Computed values

Crystal  Symmetry  System  Theory  Calculated widest gap in the density of states around EF [eV]  Calculated occupied-unoccupied gap [eV]
orthorhombic As5 B2 Ga3  Imm2, orthorhombic  neutral Liᵢ defect, 70 atoms per supercell  HSE  1.263  0.000